Computed values

| formula | symmetry | case | functional | N(E) within ~0.4 eV of E$_F$ [states/eV per atom] |
|---|---|---|---|---|
| A15 V3Ge | Pm-3n | Cr substituting for Ge, 1 in 8 | BLYP | 1.204 |